First-principles data

According to r2SCAN+rVV10, WF6 adsorbed on a full inhibitor layer of bis(dimethylamino)dimethylsilane (bound by SiMe2(NMe2)2 → SiC4H12N* + C2H6N*; 1.1 per nm²), less one molecule per cell, on pristine TiN(100) (in-plane cell area 1.78 nm²) (remark: its electronic state is in doubt) has a nearest-neighbour distance from the molecule's F to surface Ti of 2.04 Å, a nearest-neighbour distance from the molecule's W to surface N of 2.08 Å, a height of the precursor W atom above the topmost heavy atom of the undisturbed layer of -0.9 Å and a net charge of the adsorbed molecule by Bader charge analysis of -1.56 e.